Calculated properties

1. H-decorated N dangling bond with two Si neighbours near the interface of Si3N4 on the polar surfaces of Al0.25Ga0.75N, amorphous Si3N4 on Al0.25Ga0.75N(000-1) (N face), interface no. 2, 1.8 Å from the interface into the Si3N4: r²SCAN (remark: one site in one model; this method missed its lab check) N-H bond length (charge state 0) 1.027 Å, harmonic N-H stretch wavenumber (charge state 0) 3340 cm-1, anharmonic N-H stretch wavenumber (charge state 0) 3178 cm-1, harmonic N-D stretch wavenumber (charge state 0) 2441 cm-1, anharmonic N-D stretch wavenumber (charge state 0) 2354 cm-1
2. O on N's site with added H near the interface of Si3N4 on the polar faces of GaN, depth 1.4 Å in the GaN, Ga-polar (0001) face against Si3N4, interface 1: r²SCAN (remark: one site in one model; its depth differs with its charge; this method missed its lab check) N-H bond length (charge state +2) 1.027 Å, harmonic N-H stretch wavenumber (charge state +2) 3343 cm-1, anharmonic N-H stretch wavenumber (charge state +2) 3178 cm-1, harmonic N-D stretch wavenumber (charge state +2) 2443 cm-1, anharmonic N-D stretch wavenumber (charge state +2) 2354 cm-1